crystal  system  theory  remark  result
aniline adsorbed on zinc-blende ZnS(110), with one H2S for each top Zn, a third of them split into SH and H  non-dissociative adsorption, θ = 0.82 nm⁻²  r2SCAN+rVV10  at best metastable, as a reacted form is lower in r2SCAN+rVV10  deformation energy of the surface 0.05 eV; deformation energy of the adsorbate 0.01 eV; interaction energy of the deformed adsorbate and surface -0.68 eV; nonlocal dispersion term of the adsorption energy -0.32 eV
ZnEt2 adsorbed on 4H-SiC(000-1), with one H on each top C atom  coverage 1.02 per nm², intact  r2SCAN+rVV10  -  deformation energy of the surface 0.00 eV; deformation energy of the adsorbate 0.01 eV; interaction energy of the deformed adsorbate and surface -0.48 eV; nonlocal dispersion term of the adsorption energy -0.35 eV
BMe3 adsorbed on bare monoclinic HfO2(-111)  non-dissociative adsorption, θ = 0.76 nm⁻²  r2SCAN+rVV10  -  deformation energy of the surface 0.28 eV; deformation energy of the adsorbate 1.10 eV; interaction energy of the deformed adsorbate and surface -2.76 eV; nonlocal dispersion term of the adsorption energy -0.49 eV
Hf(NMe2)4 adsorbed on AlN(10-10), with one F on each top Al and one H on each top N  coverage 1.08 per nm², intact  r2SCAN+rVV10  -  deformation energy of the surface 1.64 eV; deformation energy of the adsorbate 1.67 eV; interaction energy of the deformed adsorbate and surface -4.29 eV; nonlocal dispersion term of the adsorption energy -1.02 eV
BCl3 on the clean (001) surface of tetragonal β-Mo2N-type W2N  non-dissociative adsorption, θ = 0.68 nm⁻²  r2SCAN+rVV10  the surface is metastable, as it has a lower form  deformation energy of the surface 0.26 eV; deformation energy of the adsorbate 3.15 eV; interaction energy of the deformed adsorbate and surface -6.37 eV; nonlocal dispersion term of the adsorption energy -0.48 eV; zero-point energy change on adsorption -0.01 eV; highest harmonic wavenumber of the adsorbate 769 cm-1
SiMe3(NMe2) adsorbed on fluorinated monoclinic ZrO2(001), with 7.5 bridging F per nm²  non-dissociative adsorption, θ = 0.93 nm⁻²  r2SCAN+rVV10  -  deformation energy of the surface 0.35 eV; deformation energy of the adsorbate 0.33 eV; interaction energy of the deformed adsorbate and surface -1.92 eV; nonlocal dispersion term of the adsorption energy -0.55 eV
O3 on TiN(111) covered by a full layer of F at the positions the next N atoms would take  non-dissociative adsorption, θ = 1.08 nm⁻²  r2SCAN+rVV10  an idealized termination; at best metastable, as a reacted form is lower in r2SCAN+rVV10; a bond of the surface opens  deformation energy of the surface 2.92 eV; deformation energy of the adsorbate 1.46 eV; interaction energy of the deformed adsorbate and surface -7.44 eV; nonlocal dispersion term of the adsorption energy -0.32 eV; zero-point energy change on adsorption 0.07 eV; highest harmonic wavenumber of the adsorbate 914 cm-1
H2O2 on GaN(0001) terminated by a 3:1 mix of OH and H2O on the top Ga atoms  non-dissociative adsorption, θ = 0.95 nm⁻²  r2SCAN+rVV10  the slab has an unscreened polarization field; the surface is metastable, as it has a lower form; at best metastable, as a reacted form is lower in r2SCAN+rVV10  deformation energy of the surface 0.63 eV; deformation energy of the adsorbate 0.22 eV; interaction energy of the deformed adsorbate and surface -1.74 eV; nonlocal dispersion term of the adsorption energy -0.15 eV; zero-point energy change on adsorption 0.09 eV; highest harmonic wavenumber of the adsorbate 3301 cm-1